First-principles data

Formula	Symmetry	System	Functional	Remark	Result	experimental value
CaY6Se8	Fm-3m	neutral Ca vacancy, 60-atom cell, from the pure elements	PBEsol	doubtful	formation enthalpy 2.33 eV	-
chromium sulfide CrS2	R3m, No. 160	-	HSE06+D3(BJ)	-	theoretical largest gap near EF 0.914 eV; theoretical E_LUMO − E_HOMO 0.914 eV	-
MgY2S3	P-3m1	-	PET-OMAD-S (machine-learned potential)	-	ΔEf -1.90 eV atom⁻¹	-
indium arsenide InAs	P4_2/mnm, No. 136	-	HSEsol	-	theoretical lowest direct band-gap energy E_dir 0.396 eV	InAs (zinc blende, F-43m): band gap = 0.36 eV